DFT results

We ran transition-state theory on rev-vdW-DF2//r2SCAN+rVV10 (no better than guessing on published processes) on the initial uptake of HfCl4 after the inhibitor butylphosphonic acid (100 Pa; a layer with a one-molecule gap in each cell wherever it stays) on uncovered Cu(111) compared with hydroxyl-covered monoclinic ZrO$_{2}$($\bar{1}$11), bridging OH density 4.5 nm⁻² (10 Pa precursor partial pressure) (remark: this method missed its lab check on sticking probabilities; first steps on ideal surfaces, not a film's selectivity; this approach missed its lab check on selectivity; uptake on Cu(111) is rough; uptake on ZrO2 is rough) and found that its log10 of the uptake rate on Cu(111) over that on ZrO2 (150 °C) is -7.9, its log10 of the uptake rate on Cu(111) over that on ZrO2 (250 °C) is -6.4 and its log10 of the uptake rate on Cu(111) over that on ZrO2 (350 °C) is -5.4.